With GGA-PBEsol, we obtain for the crystal surface cut parallel to the (7 11 9) plane of N1 Ti1 (space group Fm-3m) (stepped surface vicinal to N-ended (111), unreconstructed, first excited edge termination in PBEsol at mid-range μ, 2-fold coordinated N as least-coordinated atom, stoichiometric edge) (remark: not checked against measurements; may include a rearrangement that the flat terrace's cell can't make) a surface energy (chemical potentials midway between the pure elements' limits) of 4.01 J/m².
Calculations on a freestanding Hf<sub>0.5</sub>Zr<sub>0.5</sub>O<sub>2</sub> membrane with (111) faces and 5 cation layers, derived from the centrosymmetric Pbcn polymorph (indices based on a 4.9 × 5.7 × 5.2 Å unit cell, layered Hf/Zr ordering, 2 adsorbed H<sub>2</sub>O per face, 48 Å² surface cell) with PBEsol on r²SCAN+rVV10 geometries (remark: the same calculation in r2SCAN+rVV10 missed its lab check; it may have no barrier to the lower form; only metastable) yield a surface energy (mean of both faces, relative to the crystal and free H2O at 0 K) of 0.15 J/m².
With PBEsol on r²SCAN+rVV10 geometries, we obtain for a free-standing (10-10) film of 13 cation layers cut from α (corundum, R-3c) Ga2O3 (indexed on a 5.0 × 5.0 × 13.4 Å cell, bare) (remark: not checked against measurements) a surface energy (mean of both faces) of 1.60 J/m², an energy relative to the bulk β (C2/m) phase of 282.5 meV per cation, an energy of the crystal that it was cut from relative to the bulk β (C2/m) phase of 24.7 meV per cation and a magnitude of the difference between its faces' vacuum levels of 0.00 eV.
With r²SCAN+rVV10, we obtain for an unsupported ultrathin film of rutile-phase SnO<sub>2</sub> (P42/mnm) consisting of 4 cation planes parallel to (110) (2 adsorbed NH<sub>3</sub> per face in a 2×1 cell (43 Å²)) (remark: not checked against measurements) a surface energy (mean of both faces, relative to the crystal and free NH3 at 0 K) of 0.16 J/m², an energy relative to the bulk rutile (P42/mnm) phase and free NH3 at 0 K of 52.4 meV per cation and an energy change from the bare film (per NH3 taken up, negative if favorable) of -1.824 eV.
With r²SCAN on r²SCAN+rVV10 geometries, we obtain for an unsupported orthorhombic GeO<sub>2</sub>(100) film (α-PbO<sub>2</sub> type, Pbcn, 6 cation layers) (top and bottom surfaces each with 3 H<sub>2</sub>O added per 25 Å², Miller indices of the 4.3 × 5.3 × 4.8 Å cell) (remark: the same calculation in r2SCAN+rVV10 missed its lab check) a surface energy (mean of both faces, relative to the crystal and free H2O at 0 K) of -0.68 J/m² and an energy change from the bare film (per H2O taken up, negative if favorable) of -1.317 eV.
With RPBE on rescaled PBEsol geometries, we obtain for the (30-32) surface of Co (space group P63/mmc) (unreconstructed, terrace ending in a close pair of planes, vicinal to (10-11), second lowest-energy edge termination in PBEsol, whose least coordinated atom is Co with 6 neighbours) (remark: not checked against measurements) a surface energy of 2.31 J/m². Measurements on Co (phase not stated) find a mean surface energy of 2.282 J/m² (high temperature, printed temperature unit doubtful).
With PBEsol on r²SCAN+rVV10 geometries, we obtain for a free-standing 4-cation-layer film of hexagonal P-3m1 La<sub>2</sub>O<sub>3</sub> with (10-10) faces (2×1 slab supercell, top and bottom each binding 2 HF per 48 Å² cell, (hkl) in the 3.9 × 3.9 × 6.1 Å setting) (remark: not checked against measurements) a surface energy (mean of both faces, relative to the crystal and free HF at 0 K) of -0.47 J/m² and an energy relative to the bulk hexagonal (P-3m1) phase and free HF at 0 K of -174.9 meV per cation.
With one-shot HSE06 on r²SCAN+rVV10 orbitals and geometries, we obtain for a substrate-free ZrO<sub>2</sub> film 5 cation layers thick, cut parallel to the (010) plane of the antipolar Pbca crystal (indexing cell: 10.1 × 5.3 × 5.1 Å, adsorbates: none) (remark: not checked against measurements; it may have no barrier to the lower form; only metastable) a surface energy (mean of both faces) of 1.55 J/m² and an energy relative to the bulk monoclinic (P21/c) phase of 549.8 meV per cation.